Computed values

1. YPd4Sn12 (space group Im-3, no. 204): r2SCAN reflectance (λ = 450 nm) 64 %, reflectance (λ = 550 nm) 70 %, reflectance (λ = 633 nm) 66 %, reflectance (λ = 650 nm) 66 %
2. CoPtSe4 (space group C2/m, no. 12): r2SCAN+rVV10 reflectance (λ = 450 nm) 54 %, reflectance (λ = 550 nm) 50 %, reflectance (λ = 633 nm) 46 %, reflectance (λ = 650 nm) 46 %